Simulation summary

## strontium calcium telluride (SrCaTe2) in P4/mmm, #123
rVV10 results
V/N: 35.4 Å3/atom

## MoZrCN in P4/mmm, on the lattice of HfZrCN
PET-OMAD-S (machine-learned potential) results
C44: 90.80 GPa
polycrystalline Poisson's ratio ν (Hill average): 0.263
vL (polycrystal): 6.845 km/s
S-wave velocity of the polycrystalline material: 3.882 km/s
elastic Debye temperature θD: 561.2 K

## platinum indium phosphide (Pt5InP) in P4/mmm, #123, (110) biaxial strain, ε∥ = +1%, ε⊥ = 0
PET-MAD-S 1.6 (machine-learned potential) results
strain energy per atom: 3.980 meV/atom
average of the two in-plane principal stresses (tension taken as positive): 3.990 GPa

## gallium aluminum arsenide (Ga3AlAs4) in Pm, #6, ε_biax = +2% in the (001) plane
PET-MAD-S 1.6 (machine-learned potential) results
strain energy per atom: 8.608 meV/atom
average of the two in-plane principal stresses (tension taken as positive): 2.932 GPa